| Compound | System | Functional | Remark | Average Born effective charge of Si [e] | Average Born effective charge of Hf [e] | Average Born effective charge of Zr [e] | Average Born effective charge of Ce [e] | Average Born effective charge of O [e] |
|---|---|---|---|---|---|---|---|---|
| tetragonal (P42/nmc) Hf0.5Zr0.5O2 with Si on 6.25% of the cation sites and Ce on 6.25% of the cation sites | stress-free, one quasi-random Hf14Zr14Si2Ce2O64 cell | r2SCAN+rVV10 | the tetragonal cell is distorted, and is tetragonal only on average; the cell is held, and may deform if free | 3.88 | 5.29 | 5.38 | 5.40 | -2.62 |